Formula  Symmetry  System  Functional  Remark  Result
hydroxylated (0001) surface of α-Al2O3 with a bridging OH density of 15.3 nm⁻²  -  Si atom (in Cl3Si; bonded to 3 Cl, and to O of the surface) of the adsorbed product of the step O-H* + SiCl4 → O-SiCl3* + HCl, coverage 0.73 per nm²  r2SCAN ΔSCF on r2SCAN+rVV10 geometries  its lab check passed, but had no case like this; the product may have lower forms  core-level Si 2p3/2 binding energy (from the vacuum level of the adsorbate-free surface, calibrated to one measured line) 107.77 eV
the gas-phase dissociative ionization e⁻ + GeFCl2 → GeFCl⁺ + Cl + 2 e⁻  -  -  ωB97M-V//ωB97X-D3(BJ)  not checked against measurements  thermochemical threshold energy at 0 K 12.47 eV
amorphous In-Ga-Zn oxide (In:Ga:Zn = 1:2:1)  -  Ga atom (bonded to 4 O; 3.86 Å from the defect) at interstitial H (charge -1; as H on metal; nearest metals Zn at 1.8 Å, In at 1.9 Å, Zn at 2.8 Å, Ga at 3.0 Å and Zn at 3.2 Å)  LAK on r2SCAN geometries  such values missed their lab check; a learned potential made the glass; usually not the lowest form at this charge; includes a lasting rearrangement of the glass; the sign means little, as η is near 1  quadrupole coupling C_Q of ⁷¹Ga 11.3 MHz
H_i near the Si3N4/Al0.25Ga0.75N interfaces (polar faces of Al0.25Ga0.75N)  -  5.0 Å into the amorphous Si3N4 from interface 1, the metal face, (0001), of Al0.25Ga0.75N against Si3N4, bonded to 1 N at charge +1, bonded to 1 Si at charge -1  TASK  one site in one model; its depth differs with its charge; the same calculation in HSE06 missed its lab check  effective correlation energy U (charge 0) -3.39 eV
NH3-mediated Si–O bond scission in the SiO2 model cluster Si(OSiH3)2F-OSiH3 in water  -  3 further explicit waters, etchant at 1 mol/L, associative path  PBE0-D3(BJ)/SMD//B3LYP-D4  this method missed its lab check; the vibrations don't confirm a saddle  Gibbs energy of the fourth transition state relative to the separated reactants (Si-O breaks, 25 °C) 74.8 kJ/mol
LaF3(0001)  -  ligand transfer F* + Al(CH3)3 → CH3* + AlF(CH3)2, which hands CH3 to a top La atom (originally bonded to 9 F), 1.33 nm² cell  rev-vdW-DF2//r2SCAN+rVV10  r2SCAN+rVV10 missed its lab check on barriers; a higher saddle may lie on the way; a lower path may exist  activation barrier (from the adsorbed state) 1.54 eV; transition-state energy (relative to the separated reactants) 0.31 eV; reverse barrier (from the adsorbed products) 0.38 eV
clean Mo(110)  -  reaction [CH3O3S]* + MoCl5 → Cl* + [CH3O3S]MoCl4* at a full inhibitor layer of methanesulfonic acid (bound by MeSO3H → CH3SO3* + ½ H2; 5.9 per nm²), 1.54 nm² cell  rev-vdW-DF2//r2SCAN+rVV10  not checked against measurements; from a constrained structure, not a true saddle; includes a rearrangement of the surface; the adsorbed precursor is ionized, so this holds only at about one per cell; the top may be a constrained point on the way into the layer  activation barrier (from the adsorbed state) 1.35 eV
wurtzite BeO  P63mc  Ru on Be's site  DD-RSH-CAM  less sure for a partly filled d or f shell; a charge may not be stable; the host's gap may be too wide  transition level above valence band (-1/-2) 9.56 eV; transition level below conduction band (-1/-2) 2.11 eV; transition level above valence band (-2/-3) 9.76 eV; transition level below conduction band (-2/-3) 1.91 eV
bare Ru(0001)  -  reaction Hf(NMe2)4 → Hf(NMe2)3* + NMe2* (Hf(NMe2)4 = tetrakis(dimethylamido)hafnium) at a full inhibitor layer of butanal (bound by butanal → C4H7O* + ½ H2; 3.8 per nm²), 1.57 nm² cell  r2SCAN+rVV10  not checked against measurements; the inhibitors move aside, over an unknown barrier  transition-state energy (relative to the separated reactants) 1.63 eV; activation barrier (from the adsorbed state) 2.39 eV; shift of the transition-state energy by the inhibitor (inhibited less uninhibited surface, each at its best site) 4.82 eV; reaction energy (from the separated reactants to the adsorbed products) 1.01 eV
decomposition of adsorbed CHNH to adsorbed CH and adsorbed NH on the Ir(111) surface  -  -  rev-vdW-DF2  not checked against measurements  reaction energy (each species adsorbed separately) -0.63 eV
isolated Mn⁰–Lu⁰ atom pair  -  lowest electronic state found, spin-unrestricted  scalar-relativistic r2SCAN  -  expectation value of S² (2.2 Å apart) 6.66
P on S's site beside a vacancy of S across the layer in free-standing monolayer 2H-MoS2  -  -  HSE06 hybrid DFT  such sites, shapes and spins missed their lab check  net spin moment (charge -1) 0.0 μB; distance from the P atom to its nearest neighbour, Mo (charge -1) 2.40 Å; Bader charge of the P atom (charge -1) -0.47 e
hafnon (hafnium silicate)  -  substitutional As impurity at the O site  r2SCAN meta-GGA  -  Bader charge of the As atom (defect charge +5) 1.78 e; Bader charge of the As atom (defect charge +3) 0.56 e; Bader charge of the As atom (defect charge +2) -0.03 e; Bader charge of the As atom (defect charge +1) -0.50 e; Bader charge of the As atom (defect charge 0) -1.04 e; Bader charge of the As atom (defect charge -1) -1.53 e
gaseous Ir(C5Me5)(C2H4)2  -  name: bis(ethylene)(pentamethylcyclopentadienyl)iridium  PBE0-D3(BJ)//ωB97X-D3(BJ)  not checked against measurements; more diffuse functions might bind the anion more; the ion is at best metastable  anion vertical detachment energy 0.19 eV
dissociative electron ionisation of an isolated SiFCl3 molecule into SiFCl2⁺, atomic chlorine and 2 outgoing electrons  -  -  B2GP-PLYP-D3(BJ)//ωB97X-D3(BJ)  not checked against measurements  thermochemical threshold energy at 0 K 12.85 eV
an isolated pair of neutral Cd and Tl atoms  -  lowest electronic state found, spin-unrestricted  scalar-relativistic r2SCAN  -  expectation value of S² (1.5 Å apart) 3.76; expectation value of S² (1.6 Å apart) 0.75; expectation value of S² (1.8 Å apart) 0.76; expectation value of S² (2 Å apart) 0.76; expectation value of S² (2.2 Å apart) 0.76; expectation value of S² (2.4 Å apart) 0.76